{"compound": "ordered In0.5Ga0.5As0.75P0.25", "space_group": "P3m1", "method": "vdW-DF-cx", "energy of formation [eV per atom]": -0.24}
{"compound": "Cu2SnCdS4", "space_group": "C2", "method": "PBE+D3(BJ)", "remark": "doubtful", "energy of formation [eV per atom]": -0.34}